DFT results

P4_12_12 TeO2(101) on Fm-3m PbS(100); r2SCAN+rVV10; work of separation: 0.484 J/m²; shortest distance across: 2.48 Å; interface dipole: -0.163 eV
Fm-3m Pb(111) on P4/nmm PrOI(001); r2SCAN+rVV10 (remark: this method failed a lab check: work of separation); work of separation: 0.235 J/m²